DFT results

| crystal | space group | system | method | average δ(²⁹Si) [ppm] | largest silicon-29 shielding tensor span (σ33 − σ11) [ppm] |
|---|---|---|---|---|---|
| GeSi2O6 | C2/c, #15 | element: Si | GIPAW in r2SCAN-L, on the structure from r2SCAN | -107 | 18 |